First-principles data

## strontium ruthenium gallium oxide Sr2RuGaO6 in Fm-3m
WC results
remark: not the ground state
largest spin moment on one atom: 1.378 μB

## cesium sodium iridium chloride Cs2NaIrCl6 in Fm-3m, uniaxial strain ∥ [110]: +1.6%, transverse dimensions constant
vdW-DF3-opt2 results
calculated band gap: 1.40 eV